Formula; Space group; Method; Remark; Result
Ca5Sn2P6; Pbam; r²SCAN; -; "average QTAIM atomic volume of Ca 14.1 Å3; average QTAIM atomic volume of Sn 21.1 Å3; average QTAIM atomic volume of P 33.0 Å3"
Pd2BaSb2; I4/mmm, No. 139; r²SCAN+rVV10; -; "zz component of the Ba electric-field-gradient tensor in its principal axis system 1.73 ×10²¹ V/m²; Ba quadrupolar asymmetry parameter ηQ 0.00; absolute value of eQV_zz/h at the barium nucleus 9.86 MHz; maximum barium nuclear quadrupole resonance (NQR) frequency 4.93 MHz"
C10H14N8NiO2; C2/m, No. 12; r²SCAN+rVV10; -; "average Bader charge of Ni 1.39 e; average Bader charge of C 1.13 e; average Bader charge of O -1.23 e; average Bader charge of N -1.40 e; average Bader charge of H 0.07 e"
Sr4Pd3Sn; Pmm2; r²SCAN; -; "average QTAIM atomic volume of Sr 22.0 Å3; average QTAIM atomic volume of Pd 36.3 Å3; average QTAIM atomic volume of Sn 40.4 Å3"
Cr2PdBaO8; P-3, No. 147; r²SCAN shifted to the HSE06 gap; -; "long-wavelength refractive index 2.31; high-frequency dielectric constant 5.36; refractive index n (λ = 589 nm) 2.54; optical birefringence (λ → ∞) 0.103; birefringence (λ = 589 nm) 0.196; direct optical absorption onset E_onset at 1 μm⁻¹ 2.77 eV"
TlPdSm; P-62m, No. 189; r²SCAN; -; "lightness in the CIE L*a*b* color space 77; a* coordinate in CIELAB color space 3; CIE 1976 b* coordinate 3; CIELAB chroma 5"
Ni6Sc12Ge; Im-3, No. 204; r²SCAN; -; "Sc 3d partial density of states at the Fermi level per eV per Sc atom 1.27; Ni 3d partial density of states at the Fermi level per eV per Ni atom 0.46; Ge 4s partial density of states at the Fermi level per eV per Ge atom 0.009; Ge 4p partial density of states at the Fermi level per eV per Ge atom 0.26"
BaCa4Se5; C2/m; r²SCAN+rVV10; -; "G-modulus 32.2 GPa; Young's modulus E 79.4 GPa; Poisson's ratio 0.23; ρ 4.14 g/cc; bulk modulus under hydrostatic loading 49.7 GPa; universal elastic anisotropy index 0.50"
Zn3Zr; Pmmn, No. 59; r²SCAN; -; "hyperbolic window width 0.00 eV; ⟨ε2^inter⟩ (800–2500 nm) 30"
olivine-type ErNaGeO4; -; r²SCAN; -; "G-modulus 52.1 GPa; Young's modulus E 133 GPa; Poisson's ratio 0.28; ρ 5.74 g/cc; bulk modulus under hydrostatic loading 101 GPa; universal elastic anisotropy index 0.03"
Ca6Ag5Si; Cmmm; r²SCAN; -; ρλ along the worst axis 19.2 ×10⁻¹⁶ Ω m²
TiGeSb; P4/nmm, No. 129; r²SCAN; -; "average QTAIM atomic volume of Ti 11.0 Å3; average QTAIM atomic volume of Ge 19.1 Å3; average QTAIM atomic volume of Sb 26.3 Å3"
Al2Zn2Sr; I4/mmm, No. 139; r²SCAN; -; "wavelength of the dip in R(λ) 710 nm; minimum reflectance of the dip 50 %"
ordered Hf0.5Ti0.5P; P-3m1, No. 164; r²SCAN; -; "ε2 at 0.5 eV excluding the intraband (Drude) term 47; ε2 at 0.75 eV excluding the intraband (Drude) term 42; ε2 at 1 eV excluding the intraband (Drude) term 37; ε2 at 1.25 eV excluding the intraband (Drude) term 31; ε2 at 1.5 eV excluding the intraband (Drude) term 29; ε2 at 2 eV excluding the intraband (Drude) term 17"
Y3La4SrTe8; R-3m, No. 166; r²SCAN+rVV10; -; "zz component of the Sr electric-field-gradient tensor in its principal axis system 0.02 ×10²¹ V/m²; zz component of the Y electric-field-gradient tensor in its principal axis system 0.23 ×10²¹ V/m²; Y quadrupolar asymmetry parameter ηQ 0.56"
Ag5La; P6/mmm, No. 191; r²SCAN; -; "unscreened Drude plasma energy 4.70 eV; minimum Drude plasma frequency over polarization directions 3.60 eV; lowest-energy plasmon 8.05 eV; localized surface plasmon resonance quality factor −ε1/ε2 at 633 nm 0.64; fraction of incident sunlight absorbed by an opaque specimen 33 %; luminous transmittance of a 10 nm thick film 40 %"
AuSr3Ba4; P4/mmm, No. 123; r²SCAN; -; "dNN(Ba–Au) 3.47 Å; nearest-neighbour spacing d(Ba–Ba) 3.72 Å; nearest-neighbour spacing d(Sr–Sr) 4.15 Å"
LaNiPdGa; R3m; r²SCAN; -; "absorption cross section per particle volume (C_abs/V) for a small sphere immersed in water, 400 to 700 nm 20 μm²/μm³; absorption cross section per particle volume (C_abs/V) for a small sphere immersed in water, 700 to 1350 nm 6.1 μm²/μm³"
ordered CoSe0.5S0.5; P2, No. 3; r²SCAN+rVV10; -; "B/G ratio 1.11; longitudinal speed of sound 3.27 km s⁻¹; transverse sound velocity 2.09 km s⁻¹; Debye velocity 2.30 km s⁻¹; Debye temperature θD 263 K; glass limit of κ_lat 0.61 W/m-K"
C15 Ir2Yb; -; r²SCAN; metallic, and in good metals electrons carry most of the heat; "B/G ratio 2.45; longitudinal speed of sound 4.25 km s⁻¹; transverse sound velocity 2.18 km s⁻¹; Debye velocity 2.45 km s⁻¹; Debye temperature θD 280 K; glass limit of κ_lat 0.71 W/m-K"
Sr2CmSbO6; P2_1/c, No. 14; r²SCAN; -; "antimony 5p occupation number per atom 1.1; occupied Sb 5p band center relative to the valence band maximum -5.11 eV; oxygen 2p occupation number per atom 5.1; occupied O 2p band center relative to the valence band maximum -2.82 eV"
Cu3Ti2Zr3; Immm, No. 71; r²SCAN; -; formation enthalpy -0.1 eV per atom
NpCa2Na3S6; C2/m, No. 12; r²SCAN; -; magnetic polarization J 0.085 T
PtAuZn2; Pmmm; r²SCAN; -; "dNN(Pt–Zn) 2.68 Å; nearest-neighbour spacing d(Zn–Zn) 2.68 Å; dNN(Au–Zn) 2.76 Å"